Calculated properties

- aluminium antimonate in I41md, #109: r²SCAN electron Fröhlich parameter αe 1.29, polaron binding energy E_pol (electron) 114 meV, electron effective mass including polaronic renormalisation 0.42 mₑ, Fröhlich electron-phonon coupling parameter for holes 2.69, binding energy of the hole polaron 242 meV, polaron effective mass mp* (holes) 2.5 mₑ
- BaMnSi3O9 in P-6c2, #188: r2SCAN+U (remark: without LO-TO splitting) highest Γ-point phonon frequency 1129 1/cm
- strontium iridium oxide (Sr2Ir3O8) in C2/m, #12: r²SCAN distance between the nearest iridium and oxygen atoms 1.98 Å, distance between the nearest strontium and oxygen atoms 2.43 Å
- calcium bismuth oxide (Ca2Bi2O7) in Imma, #74: r²SCAN (remark: has imaginary modes) softest phonon mode frequency (negative if unstable) -102 1/cm, maximum phonon frequency 748 1/cm